compound & case & theory & result \\
\hline
second transition state in the aqueous cleavage of the Si-Ge bond of Si(OSiH3)2(GeH3)-GeH3 (a cluster model of SiGe under its native oxide) by HF2⁻ & 3 further explicit waters, etchant at 1 mol/L, associative path; at this point: Si-Ge breaks & B3LYP-D4/C-PCM & interatomic distance r(Si-Ge) for the bond to the departing group 2.925 Å; imag. freq. (abs. value) 37 cm-1 \\
first transition state in the aqueous oxidation of the Si-Ge bond of SiH(GeH3)2-GeH3 (a cluster model of SiGe) by peracetic acid & 3 further explicit waters, etchant at 1 mol/L, multistep oxidation; at this point: Si-O forms and 2 H transfers & B3LYP-D4/C-PCM & interatomic distance r(Si-Ge) for the bond to the departing group 2.404 Å; imag. freq. (abs. value) 80 cm-1; length of the partially formed Si-O bond 2.117 Å; angle θ between the incipient bond and the bond to the leaving group (LG) 80 deg \\